Computed values

Formula  Case  Method  Remark  Result
reaction Ru(dmbd)(CO)* → Ru(CO)* + dmbd* on Ru(10-11)  dmbd: 2,3-dimethylbutadiene  harmonic transition-state theory on RPBE//rev-vdW-DF2  close to its periodic image, so may depend on the cell's size; a much lower path may exist; no saddle, and the path may rise further  log10 of the forward rate constant in s⁻¹ (200 °C) 1.6; log10 of the forward rate constant in s⁻¹ (300 °C) 3.6; log10 of the forward rate constant in s⁻¹ (400 °C) 5.0; log10 of the backward rate constant in s⁻¹ (300 °C, per site at unit coverages) 2.7
bond-breaking step that turns adsorbed CH2C into adsorbed CHC plus hydrogen adatom on Si/Ti-terminated Ti5Si3(0001)  -  harmonic transition-state theory on r2SCAN+rVV10//rev-vdW-DF2  the same calculation in rev-vdW-DF2 missed its lab check on barriers; run without spin, with rev-vdW-DF2's change with spin added; the program warned about an electronic state  log10 of the forward rate constant in s⁻¹ (200 °C) 10.2; log10 of the forward rate constant in s⁻¹ (300 °C) 10.6; log10 of the forward rate constant in s⁻¹ (400 °C) 10.9; log10 of the backward rate constant in s⁻¹ (300 °C, per site at unit coverages) -5.9
the reaction CH3C* → CH3* + C* on Mo(111)  -  harmonic transition-state theory on r2SCAN+rVV10//rev-vdW-DF2  the same calculation in rev-vdW-DF2 missed its lab check on barriers  log10 of the forward rate constant in s⁻¹ (200 °C) 2.1; log10 of the forward rate constant in s⁻¹ (300 °C) 4.1; log10 of the forward rate constant in s⁻¹ (400 °C) 5.5; log10 of the backward rate constant in s⁻¹ (300 °C, per site at unit coverages) 2.9
reaction of adsorbed Al(C2H5)3 with adsorbed TiBr4 to give adsorbed Al(C2H5)3Br and adsorbed TiBr3 on Al-terminated γ-TiAl(110)  -  harmonic transition-state theory on r2SCAN+rVV10//rev-vdW-DF2  the same calculation in rev-vdW-DF2 missed its lab check on barriers; the saddle is only one stage's, and another may be higher; DFT didn't follow the whole path; the slab's lower magnetic state isn't used  log10 of the forward rate constant in s⁻¹ (200 °C, per site at unit coverages) 5.3; log10 of the forward rate constant in s⁻¹ (300 °C, per site at unit coverages) 6.8; log10 of the forward rate constant in s⁻¹ (400 °C, per site at unit coverages) 7.9